CsMoF₄ (Immm, #71) / DFT (r2SCAN) / enthalpy of formation: -2.82 eV atom⁻¹
CsBaAg₄ (P6/mmm, #191), no spin / DFT (r2SCAN) / enthalpy of formation: -0.10 eV atom⁻¹
WNiIr (P2₁/m, #11) / DFT (r2SCAN) / enthalpy of formation: -0.20 eV atom⁻¹
YIrH₆ (R-3m, #166) / DFT (r2SCAN) / enthalpy of formation: -0.53 eV atom⁻¹